First-principles data

r2SCAN predicts that Sn2Si3C2Ge3 (R3m) has an electronic DOS in a window of about ±0.2 eV centered on the Fermi energy of 0.136 states/eV per atom.

PBEsol predicts that B2FeNi (Pmc21, no. 26) (+0.8% uniaxial strain along [010]) (remark: doubtful) has an electronic DOS in a window of about ±0.2 eV centered on the Fermi energy of 0.229 states/eV per atom.